Simulation summary

Q: What does r2SCAN meta-GGA give for the (1 1 0) surface of Nb-Ir-Pt compound Nb3IrPt2 in P4/mmm (7.9 Å thick)?
A: The nearest-neighbor distance averaged over all atoms is 2.721 Å, the vertical distance between the film's topmost and bottommost nuclei is 6.044 Å and the closest atom–atom distance is 2.646 Å.

Q: What does DFT-LDA give for Cu2Ti3CrS8 (copper titanium chromium sulfide) in R-3m (remark: not the ground state)?
A: The electronic density of states near the Fermi level (within about 0.4 eV) is 0.443 states/eV per atom and the maximum site-projected spin moment is 2.783 Bohr magnetons.

Q: What does r2SCAN meta-GGA give for the (0 1 0) surface of η-AuSn4 in Ccce (5.9 Å thick)?
A: The electron work function is 3.80 eV.

Q: What does HISS give for the (11-20) surface of Ba-Pd-Zn compound Ba6Pd2Zn in P-31m (7.9 Å thick)?
A: The theoretical band gap is 0.00 eV.

Task: estimate the rVV10 result for a neutral O interstitial in InSbCl6 in P312 (24-atom cell, from the pure elements).
Answer: ΔEf 0.38 eV

Q: What does BEEF-vdW give for a thin film exposing the (11-20) face of Fr-Zn-Bi compound FrZnBi (~9 Å thick, outermost Bi replaced by Sb)?
A: The ionization potential (IP) is 3.65 eV.

Q: What does PET-OMat-S (machine-learned potential) give for Ti3TaNb2Ge4 (titanium tantalum niobium germanide) in Amm2?
A: The volume per atom is 16.5 A^3/atom.

Q: What does DFT (PBEsol) give for SiCO4 in P1?
A: The E_form is -1.89 eV atom⁻¹.